Compound  Symmetry  Case  Method  d<sub>NN</sub>(Mo–N) at q = +3 [angstrom]  d<sub>NN</sub>(Mo–N) at q = +2 [angstrom]  d<sub>NN</sub>(Mo–N) at q = 0 [angstrom]  d<sub>NN</sub>(Mo–C) at q = -1 [angstrom]  d<sub>NN</sub>(Mo–C) at q = -2 [angstrom]  d<sub>NN</sub>(Mo–C) at q = -4 [angstrom]
orthorhombic silicon carbodiimide nitride  No. 41  interstitial molybdenum  DD-RSH-CAM  2.13  2.20  2.00  2.10  2.03  2.04